DFT results

## 2H-SnS2 (P-3m1), sheet, 4 layers
r2SCAN+rVV10 results
electron affinity: 5.19 eV
experimental value: SnS2 (P-3m1): electron affinity 4.2 eV

## pyrite-type CdSe₂, (001) surface plane, 13.5 Å film
PBE results
electron affinity: 4.34 eV

## tetragonal LaOCl (P4/nmm), (100) surface, 12.4 Å film
PBE results
electron affinity: 1.67 eV

## ZrTe₅ (zirconium pentatelluride) (No. 63), 2D sheet, 2 layers
PBE+D3(BJ) results
electron affinity: 4.36 eV

## zinc-blende GaAs (F-43m), (110) surface, 12.1 Å film
rev-vdW-DF2 results
electron affinity: 4.18 eV
experimental value: electron affinity 4.07 eV (single crystal, (110) face, photoelectric threshold minus gap)

## GeSiO₄ (No. 31), (100) surface plane, 8.3 Å film
PBEsol results
electron affinity: 5.72 eV

## LiMgH3 (R3c), (11-20) surface, 9.9 Å film
PBE+D3 results
electron affinity: 2.46 eV

## ZrHfO₃Te, 2D sheet
PBEsol results
remark: doubtful
electron affinity: 4.13 eV